DFT results

At the r2SCAN+rVV10 shifted to the HSE06 gap level, C13H12N2O2 in Cc, No. 9 shows a direct absorption edge (α = 1 μm⁻¹) of 3.74 eV, a calculated optical absorption onset relative to Eg of 0.01 eV, a direct absorption edge (α = 10 μm⁻¹) of 3.79 eV, an optical absorption coefficient for vertical transitions at a wavelength of 589 nm of 0.00 per μm and a η_max of an ideal 0.5 μm thick solar cell (direct transitions only) of 0.4 %.
According to r2SCAN+U, Cs2KCeBr6 in Fm-3m, No. 225 has an n-type DOS effective mass of 21 m0, an effective conduction band density of states (300 K) of 2.3e+21 cm⁻³, an energy separation to the next conduction band of the same spin of 0.00 eV, an absolute energy difference between the majority- and minority-spin conduction band edges of 0.86 eV, a hole DOS effective mass of 20 m0 and an effective density of states in the valence band at 300 K of 2.3e+21 cm⁻³.
At the DFT-r2SCAN level, Sc4Cu2AuGa in R-3m, No. 166 shows an electronic density of states N(EF) with SO coupling of 0.61 per eV per atom.
At the DFT-r2SCAN level, RhCuGa2 in Cmme, No. 67 shows a second-order elastic constant C11 of 296 GPa, a second-order elastic constant C12 of 98.1 GPa, a second-order elastic constant C13 of 110 GPa, a second-order elastic constant C22 of 292 GPa, a second-order elastic constant C23 of 104 GPa and a second-order elastic constant C33 of 302 GPa.